First-principles data

Calculations on the reaction O-H* + MoF6 → O-MoF5* + HF at a full inhibitor layer of bis(dimethylamino)dimethylsilane (bound by SiMe2(NMe2)2 + H* → SiC4H12N* + C2H7N; 2.1 per nm²) on amorphous SiO<sub>2</sub> with 4.1×10¹⁴ OH/cm² (10 Pa gas pressure, 1.45 nm² cell) with transition-state theory on rev-vdW-DF2//r2SCAN+rVV10 (remark: not checked against measurements; one patch of a glass that a learned potential made; the slab has a lower form; with estimated vibrations) yield a Arrhenius activation energy of the reaction from the adsorbed state (400 °C) of 1.35 eV, a log10 of the rate constant of the reaction from the adsorbed state in s⁻¹ (400 °C) of 0.8, a log10 of the reverse rate constant in s⁻¹ (400 °C) of 11.9 and a log10 of the reaction probability per collision (400 °C) of -11.2.